* Sn₃S₂Se₄, 2D sheet: DFT (PBEsol) (remark: doubtful) ionisation energy 6.21 eV
* monoclinic HfZr₂TiSi₈ in Cm, #8, neutral vacant silicon site (Va_{Si}) (site 2 of 6), relative to the pure elements, supercell of 24 atoms: PET-OMAD-S (machine-learned potential) defect formation enthalpy ΔHf 1.19 eV
* tetragonal tungsten trioxide in P4/nmm, #129, neutral vacant tungsten site (Va_{W}), 32 atoms per supercell: DFT (r2SCAN) (remark: doubtful) net magnetic moment of the simulation cell (spin only) 6 μ_B, largest atomic spin magnetic moment 2.052 μ_B
* GeSe2 in P-3m1, Cr substituting for Ge, 1 in 9: DFT-LDA (remark: doubtful) electronic density of states near the Fermi level (within about 0.4 eV) 0.532 states/eV per atom
* tetragonal Ru₂Fe₄Co₅Ni in I4/mmm, #139: PET-OMat-S (machine-learned potential) average volume per atom 11.6 A^3/atom
* monoclinic Cd₅STe₄ in Cm, #8, indium substitutional on cadmium (In_{Cd}) (site 4 of 5), 1 of 15 replaced: DFT (PBE) (remark: doubtful) substitution energy 0.73 eV
* orthorhombic CoFe in Cmmm, #65, (010) facet, 11.9 Å thick film: DFT (PBEsol) net magnetization 2.19 μB per atom
* β-nickel monoaluminide: DFT-LDA electronic density of states near the Fermi level (within about 0.4 eV) 0.430 states/eV per atom
* Hf₂SeS₃, 2D sheet: DFT (PBE) average nearest-neighbor distance ⟨dNN⟩ 2.569 Å, out-of-plane distance between the outermost atoms 3.060 Å, cell length a 3.676 Å, unit-cell parameter b 6.357 Å, mean interatomic distance between sulfur and its 3 nearest neighbouring atoms 2.551 Å, mean interatomic distance between selenium and its 3 nearest neighbouring atoms 2.687 Å
* rhombohedral Mg₃ZnSn₂O₈ in R-3m, #166: MACE-MPA-0 (machine-learned potential) bulk modulus B 150 GPa
* monoclinic ScGaAl₆N₈ in C2/m, #12, neutral vacant aluminum site (Va_{Al}) (site 2 of 3), 48 atoms per supercell: DFT (PBEsol) largest atomic spin magnetic moment 0.143 μ_B
* YNbO4 in P21: DFT (PBEsol) cell length a 5.154 Å, unit-cell parameter b 5.167 Å, unit-cell parameter c 5.328 Å
* trigonal MgZnO₂ in P3m1, #156, neutral vacant zinc site (Va_{Zn}) (site 1 of 3), relative to the pure elements, supercell of 36 atoms: DFT-LDA (remark: doubtful: it includes the strain energy of another functional's geometry) defect formation enthalpy ΔHf 5.98 eV
* carbon, fluorine substitutional (F_{C}) in a sheet, in-plane εxx = εyy = +3.2%, 1/32 substitution: DFT (PBE) electron affinity (EA) 4.75 eV
* In3Al3SbP2As3 in P31m: DFT (r2SCAN) E_f -0.45 eV per atom
* trigonal BiSbTe₂ in P3m1, #156, neutral interstitial antimony (Sbᵢ), 36 atoms per supercell: PBE+D3(BJ) (remark: doubtful: the moment doesn't fit the electron count, so bands are partly filled on this k-mesh) net magnetic moment of the simulation cell (spin only) 0.602 μ_B, largest atomic spin magnetic moment 0.072 μ_B
* tetragonal Sc₂AlN₃ in I4/mmm, #139, (001) facet, 13.0 Å thick film: DFT (PBEsol) average nearest-neighbor distance ⟨dNN⟩ 2.063 Å, height difference between the highest and lowest nuclei in the film 10.62 Å, separation of the closest pair of atoms 2.027 Å
* ScZr2C3 in I4/mmm, neutral Sc vacancy, 30-atom cell, from the pure elements: PET-MAD-S 1.6 (machine-learned potential) defect formation enthalpy ΔHf 8.51 eV
* Sn5SiGe6 in P31m: PET-MAD-S 1.6 (machine-learned potential) speed of sound (longitudinal, polycrystalline) 4.246 km s⁻¹, vt (polycrystal) 2.438 km s⁻¹, θD^el 267.1 K
* MgGeN2 in R3m, C substituting for N (next to 1 Ge), 1 in 32: DFT (r2SCAN) (remark: doubtful: the moment doesn't fit the electron count, so bands are partly filled on this k-mesh) net magnetic moment of the simulation cell (spin only) 1.25 μ_B, largest atomic spin magnetic moment 0.454 μ_B
* beta-GaAlO₃, (100) facet, 5.9 Å thick film: PET-MAD-S 1.6 (machine-learned potential) surface energy γ 0.77 J/m²
* monoclinic Ge₂BiSbTe₅ in Cm, #8, (010) facet, 12.3 Å thick film: DFT (PBE) average nearest-neighbor distance ⟨dNN⟩ 2.824 Å, height difference between the highest and lowest nuclei in the film 10.01 Å, separation of the closest pair of atoms 2.740 Å
* tetragonal ScInN₂ in P4/mmm, #123, (110) facet, 6.8 Å thick film: DFT (PBEsol) surface energy γ 1.06 J/m²
* tetragonal ScTaFeCo in P4mm, #99: DFT (r2SCAN) electronic density of states near the Fermi level (within about 0.4 eV) 0.521 states/eV per atom, spin polarization near the Fermi level 45.17 %, largest atomic spin magnetic moment 1.248 μ_B
* hexagonal Mo₃CrN₄ in P-6m2, #187, neutral vacant chromium site (Va_{Cr}), relative to the pure elements, supercell of 32 atoms: DFT (PBEsol) defect formation enthalpy ΔHf 1.87 eV
* orthorhombic Cd₈S₇Se in Cmmm, #65, antimony substitutional on sulfur (Sb_{S}) (site 2 of 3), 1 of 14 replaced: DFT (r2SCAN) theoretical occupied-unoccupied gap 0.000 eV
* monoclinic AlNbAs₂Br₂ in Pm, #6: PBE+D3(BJ) cell length a 6.238 Å, unit-cell parameter b 3.575 Å, unit-cell parameter c 6.383 Å, ρ_calc 5.024 g/cc, average nearest-neighbor distance ⟨dNN⟩ 2.523 Å, lattice angle β of the conventional cell 94.30 degrees
* trigonal WMoSeTe₃ in P3m1, #156, neutral vacant tellurium site (Va_{Te}) (site 3 of 3), relative to the pure elements, supercell of 24 atoms: rev-vdW-DF2 defect formation enthalpy ΔHf 2.49 eV
* tetragonal germanium dioxide, (100) facet, 17.7 Å thick film: DFT (PBEsol) electron affinity (EA) 6.40 eV
* Ca2AsCl in P3m1, Ag substituting for Ca (6-fold site), under +1.5% of biaxial strain in the (0001) plane (on the ordered crystal's own axes), 1 in 18: hybrid DFT (HSE06) theoretical max. energy gap near EF 1.945 eV, theoretical occupied-unoccupied gap 0.387 eV, largest atomic spin magnetic moment 0.097 μ_B
* hexagonal TaMoS₂Te₂ in P-6m2, #187, neutral interstitial molybdenum (Moᵢ), relative to the pure elements, supercell of 24 atoms: DFT (r2SCAN) (remark: doubtful: it includes the strain energy of another functional's geometry) defect formation enthalpy ΔHf 1.78 eV
* monoclinic Cd₄ZnSe₄S in Cm, #8: PET-OMAD-S (machine-learned potential) vt (polycrystal) 1.783 km s⁻¹, θD^el 201.3 K